| compound | symmetry | method | EPC constant λ | percentage of the electron-phonon coupling constant λ from the three lowest branches [%] | superconducting T_c [K] | anisotropic T_c [K] | renormalized Sommerfeld coefficient γ_0(1 + λ_ep) [mJ/(K² mol of formula units)] | density of states at the Fermi level for both spins [per eV per atom] |
|---|---|---|---|---|---|---|---|---|
| MgPd7As2 | I4/mmm | r2SCAN | 0.23 | 26 | 0.00 | 0.00 | 8.4 | 0.29 |